Computed values

Mg3TlNiO6 (R-3c, rhombohedral) was studied in PBE+U, where its maximum spin magnetic moment on a single atom equals 1.450 μB.
LiNbO3-type TiFeO3 (under biaxial strain of +0.5% in the (0001) plane) was studied in GGA-PBE, where its maximum spin magnetic moment on a single atom equals 3.442 μB, its strain energy equals 0.266 meV atom⁻¹ and its average in-plane stress (tensile positive) equals 1.387 GPa. In the lab, unstrained TiFeO3 (ilmenite, R-3) shows an ordered moment of 4 μB (for Fe).
Within LAK, Ca2NiMoO6 (Fm-3m, cubic) is found to have a maximum spin magnetic moment on a single atom of 1.691 μB.
Cd2MnZnTe4 (Cm, monoclinic) ([100] axis strained uniaxially by +2%) was studied in GGA-PBE, where its maximum spin magnetic moment on a single atom equals 4.789 μB, its strain energy equals 2.088 meV atom⁻¹ and its tension-positive uniaxial stress equals 0.959 GPa.